F_i diffusion in lanthanum(III) oxide (La2O3) (hexagonal, -1 charge state) was studied in RPA+ on HSE06's orbitals (remark: this method missed its lab check), where its energy barrier for diffusion within the (0 0 1) plane equals 1.42 eV.
Vacancy-mediated As diffusion on the N sublattice in boron nitride (BN) (No. 194) (hexagonal, +1 charge state) was studied in r2SCAN, where its migration energy barrier E_m parallel to the (0 0 1) plane equals 5.01 eV, its maximum E_saddle among steps that move the dopant equals 3.65 eV and its three-dimensional diffusion barrier (upper limit) equals 5.09 eV.
Within r2SCAN on a learned potential's paths, Vac_V migration in V2GaC (No. 194) (path: the easiest) is found to have a diffusion barrier of 3.78 eV.
Within HSE06 on a learned potential's paths, Pd migration by the vacancy mechanism in Pd(NO3)2 (P21/c) (charge: 2, path: the easiest) is found to have a diffusion barrier of 1.50 eV.
Within HSE06 on a learned potential's paths, V_Sr migration in SrIrO4 (No. 15) (ion charge: 2, path: the easiest) is found to have a diffusion barrier of 0.65 eV.
Within r2SCAN on a learned potential's paths, V_O migration in Ba2ZnO3 (No. 15) (ion charge: -2, path: the easiest) is found to have a diffusion barrier of 0.56 eV.
Within HSE06 on a learned potential's paths, Ba_i diffusion in Ba2WO3F4 (No. 9) (ion charge: 2, path: the easiest) is found to have a diffusion barrier of 1.09 eV.
Within r2SCAN on a learned potential's paths, V_O migration in scrutinyite (lead(IV) oxide) (path: the easiest) is found to have a diffusion barrier of 0.77 eV.
Te migration by the interstitial mechanism in BiSb3Te6 (R-3m) (path: the easiest) was studied in r2SCAN+rVV10 on a learned potential's paths, where its diffusion barrier equals 0.19 eV.
Interstitial vanadium diffusion in zinc(II) oxide (ZnO) (wurtzite, +3 charge state, unpaired electrons: 2) was studied in RPA+ on r2SCAN's orbitals (remark: In r2SCAN a form with the displaced host atom further from the guest, or the host further rearranged, lies up to 0.3 eV below the lowest compact form; this method missed its lab check), where its migration energy E_m for 3D transport equals 1.29 eV.
Within HSE06, S_i diffusion in gallium antimonide (GaSb) (zinc-blende, neutral) (remark: The final single points moved r2SCAN's barrier by -0.23 eV, so it depends on the k-points, or on which electronic state a run finds) is found to have a migration energy E_m for 3D transport of 0.85 eV.
Within RPA+ on r2SCAN's orbitals, vacancy-mediated Cl diffusion on the Te sublattice in zinc telluride (ZnTe) (zinc-blende, +3 charge state) (remark: The guest and the vacancy have formal charges of one sign, so they may repel, and be kept together only by the definition; The lowest form's or the saddle's largest moves, in the smaller cell and then in HSE06, add up to over 0.8 Å, so HSE06's value is less sure; this method missed its lab check) is found to have a migration energy E_m for 3D transport of 1.33 eV.